Simulation summary

With HSE06, we obtain for Ti2Ru3RhAl2 (P4/mmm) a formation energy of -1.11 eV per atom.
With r²SCAN, we obtain for Pd2CuIn (P4/mmm) a formation energy of -0.43 eV per atom.
With LDA, we obtain for Y2AlSi2 (Immm) a formation energy of -0.81 eV per atom.
With LDA, we obtain for KAlO2 (P-3m1) a formation energy of -2.81 eV per atom. Experimentally, KAlO2 (Pbca) has a formation enthalpy of -1141 kJ/mol (298 K).
Calculations on NbTaW2Si2 (Fmm2) with PET-OMat-S (machine-learned potential) yield a formation energy of -0.36 eV per atom.
With WC, we obtain for BaP (P-6m2) (remark: doubtful: it includes the strain energy of another functional's geometry) a formation energy of -0.97 eV per atom.
Calculations on Y4ZrAl5 (P4/mmm) with r²SCAN yield a formation energy of -0.43 eV per atom.
With MS-B86bl, we obtain for VNiIrPt (Pmmm) a formation energy of -0.44 eV per atom.
Calculations on YPO2F2 (P-4m2) with HSE06 (remark: doubtful: it includes the strain energy of another functional's geometry) yield a formation energy of -2.34 eV per atom.
With rev-vdW-DF2, we obtain for Zr4Fe4AlGa (C2/m) (remark: doubtful: it includes the strain energy of another functional's geometry) a formation energy of -0.39 eV per atom.
Calculations on Cs2RbNi3H9 (R-3m) with LDA (remark: doubtful: it includes the strain energy of another functional's geometry) yield a formation energy of -0.29 eV per atom.
Calculations on Au2PtIn (I4/mmm) with PBEsol yield a formation energy of -0.18 eV per atom.